Computed values

* Hf2ZrNi4Sb4 in No. 121: PBEsol (remark: doubtful: the k-points may have missed a band edge, or a crossing of bands) effective mass of electrons 1.06 m₀
* Nd2Ru2Al2C in C2/m: HSE03 magnetic moment per atom 0.91 μB/atom